First-principles data

crystal  symmetry  functional  result
cubic Mo1 Re1 V2(1 1 0) surface  Fm-3m  DFT (r2SCAN)  surface energy per unit area 3.3 J m-2
cubic Cd1 La2 O4  Fd-3m  hybrid DFT (HSE06)  heat of formation -2.6 eV/atom